| Crystal | Space group | Method | Effective mass of electrons at an angle of 2° to the crystallographic a axis [m_0] | Electron effective mass at 8° from [111] [m_0] | Electron effective mass at 8° from [011̄] [m_0] |
|---|---|---|---|---|---|
| triclinic C₁₉H₁₂ClN₃O | P1̄, triclinic | r²SCAN+rVV10 | 2.5 | 18 | 38 |